Computed values

[r2SCAN] Zr2NbIr intermetallic (No. 123): calculated bandgap = 0.00 eV
[HSE06] lithium uranium selenide (Li2USe3) (No. 12): calculated bandgap = 2.00 eV